First-principles data

r²SCAN+rVV10 gives the reaction [C6H6N]* + Ru(acac)2(CO)2 → [C6H6N]Ru(acac)2(CO)* + CO (Ru(acac)2(CO)2 = bis(acetylacetonato)dicarbonylruthenium) at a full inhibitor layer of aniline (bound by aniline → C6H6N* + ½ H2; 4.5 per nm²), less one molecule per cell, on clean TiN(100) (cell footprint 1.78 nm²) a q$_B$(reacting N, TS) from Bader charge analysis of -1.25 e, a q$_B$(reacting Ru, TS) from Bader charge analysis of 1.41 e and a q$_B$(reacting C, TS) from Bader charge analysis of 1.14 e. r²SCAN+rVV10 predicts that the reaction N-H* + Ru(EtCp)2 → N-Ru(EtCp)* + EtCpH (Ru(EtCp)2 = bis(ethylcyclopentadienyl)ruthenium) at a full inhibitor layer of phenol (bound by phenol → C6H5O* + H*; 1.7 per nm²) on amorphous Si$_3$N$_4$ film surface with NH$_2$ and NH site densities of 4.3 and 4.3 nm⁻², respectively (cell footprint 1.16 nm²) (remark: one patch of a glass that a learned potential made; the slab has a lower form) has a q$_B$(reacting N, TS) from Bader charge analysis of -1.56 e, a q$_B$(reacting H, TS) from Bader charge analysis of 0.31 e, a q$_B$(reacting Ru, TS) from Bader charge analysis of 0.78 e and a q$_B$(reacting C, TS) from Bader charge analysis of -0.15 e.